Calculated properties

Q: What does HSE06 give for the (101) surface of Be2SnSiAs4 (space group I-4) (ending in Be over As and Sn, from the bulk band edges)?
A: The ionization potential (IP) is 5.34 eV.

Task: estimate the HSE06 result for the (010) surface of Sc2Se2S (space group C2/m) (ending in ScSe2 over Sc2S2, from the bulk band edges).
Answer: ionization potential (IP) 5.75 eV